First-principles data

(001)-oriented Bi₁₅NdOSbSe₁₀ surface (Pm)
functional: r2SCAN
remark: on the Se side of (001), nearest to Bi and O
r2SCAN H₂(g) dissociative chemisorption barrier: 1.01 eV
E_a(H₂* dissociation, r2SCAN): 1.13 eV
DFT-r2SCAN transition-state energy for bond cleavage in H₂: 1.01 eV

(010)-oriented ordered Hf₀.₅Zr₀.₅PdAu₂ surface (P2/c)
functional: r2SCAN
remark: on (010), nearest to Zr
r2SCAN H₂(g) dissociative chemisorption barrier: 0.08 eV
E_a(H₂* dissociation, r2SCAN): 0.41 eV
DFT-r2SCAN transition-state energy for bond cleavage in H₂: 0.08 eV

(001)-oriented Ag₂Nb₃S₆ surface (Cmc2₁)
functional: r2SCAN
remark: on the first side of (001), nearest to Ag
r2SCAN H₂(g) dissociative chemisorption barrier: 0.67 eV
E_a(H₂* dissociation, r2SCAN): 0.93 eV
DFT-r2SCAN transition-state energy for bond cleavage in H₂: 0.67 eV
r2SCAN dissociative adsorption energy of H₂ (adjacent fragments): 0.59 eV

Hf2(CN2)N2 (P-3m1), (10-11) surface
functional: r2SCAN
remark: on (10−11), next to Hf and N
r2SCAN H₂(g) dissociative chemisorption barrier: 0.43 eV
E_a(H₂* dissociation, r2SCAN): 0.56 eV
DFT-r2SCAN transition-state energy for bond cleavage in H₂: 0.43 eV

(111)-oriented O₄Sr₂Th surface (Pbam)
functional: r2SCAN
remark: on (111), with the saddle 0.13 eV below the gas
r2SCAN H₂(g) dissociative chemisorption barrier: 0 eV

(001)-oriented In₂₄ORa₂₇RbSe₁₉ surface (Cm)
functional: r2SCAN
remark: on the Ra2Se side of (001), nearest to O and Ra
r2SCAN H₂(g) dissociative chemisorption barrier: 0.05 eV
E_a(H₂* dissociation, r2SCAN): 0.14 eV
DFT-r2SCAN transition-state energy for bond cleavage in H₂: 0.05 eV

(0001)-oriented Be₄Ga₂Si₅Th₅ surface (P6̄m2)
functional: r2SCAN
remark: on (0001), next to Ga and Si
r2SCAN H₂(g) dissociative chemisorption barrier: 1.45 eV
DFT-r2SCAN transition-state energy for bond cleavage in H₂: 1.45 eV
r2SCAN dissociative adsorption energy of H₂ (adjacent fragments): 0.58 eV

(001)-oriented Mg₂N₂Sr surface (Pnma)
functional: the study of a molecule's splitting in DFT (r²SCAN, on a path from the gas that only a learned potential relaxed)
remark: on (001)
r2SCAN H₂(g) dissociative chemisorption barrier: 0 eV